DFT results

At the r2SCAN meta-GGA level, the (11-20) surface of Ta2W3Mo4 [P-3m1] (6.7 Å film) shows a calculated Eg of 0.00 eV. According to DFT (PBEsol), a neutral K vacancy (V(K)) (site 2 of 2) in ordered K0.8Na0.2At [R-3m] (30-atom supercell, elemental reference states) has a defect formation energy of 3.83 eV. According to HSE06 hybrid DFT, the (100) surface of LaCoN3 [P-1] (4.0 Å thick film) has an average nearest-neighbor distance of 1.630 Å, a film thickness (nucleus to nucleus) of 2.657 Å and a closest atom–atom distance of 1.181 Å. At the PET-MAD-S 1.6 (machine-learned potential) level, BaSr2Mg2In2 [R-3m] shows a Voigt–Reuss–Hill shear modulus of 16.20 GPa, a VRH-averaged elastic modulus E of 39.19 GPa, a stiffness matrix element C11 of 54.09 GPa, a stiffness matrix element C12 of 14.87 GPa, a stiffness matrix element C13 of 13.02 GPa and a stiffness matrix element C33 of 25.81 GPa.